Simulation summary

According to DFT-r2SCAN, a Ga atom (bonded to 4 O; 2.73 Å from the defect) at an O vacancy (charge +2; the missing O was bonded to 3 Ga; nearest metals Ga at 2.6 Å, Ga at 2.7 Å, Ga at 2.8 Å, Ga at 3.0 Å and Ga at 3.4 Å) in amorphous Ga-Zn oxide (Ga:Zn = 5:1) (remark: such values missed their lab check; a learned potential made the glass) has a C_Q(⁷¹Ga) of -19.4 MHz and an EFG asymmetry parameter η of 0.63.
At the LAK on r2SCAN geometries level, a Ga atom (bonded to 4 O; 2.87 Å from the defect) at interstitial H (charge -1; as H on metal; nearest metals Ga at 1.6 Å, Zn at 1.8 Å, Ga at 2.8 Å, Ga at 2.9 Å and Ga at 3.0 Å) in amorphous 1:4:1 indium-gallium-zinc oxide (remark: such values missed their lab check; a learned potential made the glass; usually not the lowest form at this charge) shows a C_Q(⁷¹Ga) of 12.1 MHz.
At the LAK on r2SCAN geometries level, a Ga atom (neighbours O at 1.82, 1.87 and 1.89 Å; H at 1.61 Å; nearest metal Ga at 2.75 Å; 1.61 Å from the defect) at an O vacancy holding one H (charge +1; as H on metal; the missing O was bonded to 1 Ga and 3 Zn; nearest metals Ga at 1.8 Å, Zn at 2.1 Å, Zn at 2.6 Å, Zn at 2.8 Å and Ga at 3.2 Å) in amorphous Ga-Zn oxide (Ga:Zn = 1:5) (remark: such values missed their lab check; a learned potential made the glass) shows a C_Q(⁷¹Ga) of 18.1 MHz and an EFG asymmetry parameter η of 0.20.
According to HSE06 on r2SCAN geometries, a Ga atom (bonded to 6 O; 3.96 Å from the defect) at an O vacancy with one H 3.0 Å away (charge -1; as H on metal; the missing O was bonded to 3 Ga; the metals nearest to the vacant site are Ga at 1.0 Å, Ga at 1.8 Å, Ga at 2.5 Å, Ga at 3.0 Å and Ga at 3.2 Å) in amorphous Ga2O3 (remark: such values missed their lab check; a learned potential made the glass; metals trap two of the electrons; includes a lasting rearrangement of the glass) has a C_Q(⁷¹Ga) of 16.0 MHz.
At the LAK on r2SCAN geometries level, a Ga atom (bonded to 4 O; 3.80 Å from the defect) at an O vacancy holding two H (charge +2; as one H on metal and a hydroxyl; the missing O was bonded to 2 Ga and 1 Zn; nearest metals Ga at 1.8 Å, Zn at 2.2 Å, Ga at 2.9 Å, Zn at 3.1 Å and Ga at 3.2 Å) in a-Ga-Zn-O (cation ratio Ga:Zn = 1:1) (remark: such values missed their lab check; a learned potential made the glass) shows a C_Q(⁷¹Ga) of -15.1 MHz.
According to DFT-r2SCAN, a Ga atom (bonded to 4 O; to 5 O without the defect; 3.94 Å from the defect) at an O vacancy holding one H (charge +1; as H on metal; the missing O was bonded to 1 In and 2 Ga; nearest metals Ga at 1.7 Å, In at 2.2 Å, Ga at 2.8 Å, Ga at 3.0 Å and Ga at 3.3 Å) in a-In-Ga-O (cation ratio In:Ga = 1:5) (remark: such values missed their lab check; a learned potential made the glass; includes a lasting rearrangement of the glass) has a C_Q(⁷¹Ga) of 19.7 MHz and an EFG asymmetry parameter η of 0.82.
According to DFT-r2SCAN, a Ga atom (bonded to 4 O; 3.60 Å from the defect) at an O vacancy with one H 2.3 Å away (charge -1; as H on metal; the missing O was bonded to 1 Ga and 3 Zn; the metals nearest to the vacant site are Ga at 1.5 Å, Zn at 1.7 Å, Zn at 1.7 Å, Zn at 2.6 Å and In at 3.4 Å) in amorphous 1:3:6 indium-gallium-zinc oxide (remark: such values missed their lab check; a learned potential made the glass; metals trap two of the electrons, and in HSE06 such forms are almost never as stable as charge +1) has a C_Q(⁷¹Ga) of -11.8 MHz and an EFG asymmetry parameter η of 0.80.
At the HSE06 on r2SCAN geometries level, a Ga atom (bonded to 4 O; 3.14 Å from the defect) at interstitial H (charge -1; as H on metal; nearest metals Zn at 1.7 Å, In at 1.8 Å, Zn at 2.8 Å, Ga at 3.1 Å and In at 3.2 Å) in amorphous In-Ga-Zn oxide (In:Ga:Zn = 3:1:1) (remark: such values missed their lab check; a learned potential made the glass; usually not the lowest form at this charge) shows a C_Q(⁷¹Ga) of 15.6 MHz.